First-principles data

- SnTlPm$_3$Ca$_3$N$_2$ (10$\bar{1}$4) surface (space group #166): r²SCAN+rVV10 surface energy 1.18 J/m2